Calculated properties

We ran DFT-HSE06 on Cl atom adsorbed on the surface of a freestanding 1T-HfSe2 monolayer (remark: depends on the cell's size; not checked against measurements) and found that its binding energy of the free neutral atom to the sheet (positive if bound) is 0.88 eV. We ran r2SCAN+rVV10 on an adatom of S on the S face on free-standing monolayer MoSSe (Janus 2H) (remark: not checked against measurements) and found that its binding energy of the free neutral atom to the sheet (positive if bound) is 2.03 eV. When Pd adsorbed on free-standing single-layer InSe is calculated with DFT-HSE06 (remark: not checked against measurements), the binding energy of the free neutral atom to the sheet (positive if bound) is 2.19 eV. When isolated oxygen adatom on an unsupported phosphorene monolayer is calculated with r2SCAN+rVV10 (remark: not checked against measurements), the binding energy of the free neutral atom to the sheet (positive if bound) is 5.06 eV.